First-principles data

formula & symmetry & case & method & remark & Eb of interstitial B to the vacancy (no ZPE, Eb > 0 for attraction) [eV] & zero-point-corrected vacancy binding energy E_bind of interstitial B (ZPE from r2SCAN, positive when binding is favorable) [eV] \\
\hline
Ta2AlC & P63/mmc, No. 194 & B bound to the Ta vacancy, B adjacent to 2 Al and 4 Ta, one Al_Ta antisite formed by Al vacating its own site & r²SCAN+rVV10 on rescaled r²SCAN geometries & not checked against measurements; the lowest interstitial has a host atom off its site, which may take a high barrier to reach; in the undisturbed crystal it would dissolve less, bind to vacancies more strongly and perhaps move faster; a site further from the vacancy may bind it more & 0.17 & 0.25 \\